Task: estimate the B2GP-PLYP-D3(BJ)//ωB97X-D3(BJ) result for the gas-phase dissociation WO2H(OiPr) → WO2H + OiPr (remark: not checked against measurements).
Answer: 0 K bond dissociation energy 5.31 eV

Q: What does B2GP-PLYP-D3(BJ)//ωB97X-D3(BJ) give for the gas-phase bond fission of SnCl2Br yielding SnCl2 + Br (remark: not checked against measurements)?
A: The 0 K bond dissociation energy is 1.28 eV.